DFT results

Compound; Space group; Functional; Conduction-band effective mass [m_0]
tetragonal RbTlI2; P4/mmm, tetragonal; r2SCAN+rVV10; 0.26
orthorhombic C5H6MnN8; Fdd2, orthorhombic; r2SCAN+rVV10; 8.70
RbCo2SbBr8; R-3; r2SCAN+U+rVV10; 9.70
triclinic BiAuCl6; P-1, triclinic; r2SCAN+rVV10; 4.50
tetragonal Ba2AlWO6; I4/mmm, tetragonal; r2SCAN+U; 1.30
tetragonal Na2SrU2O7; I4/mmm, tetragonal; r2SCAN+U; 5.60
C17H19Co; P21; r2SCAN+rVV10; 11.00
NaNbS6; Cc; r2SCAN; 4.30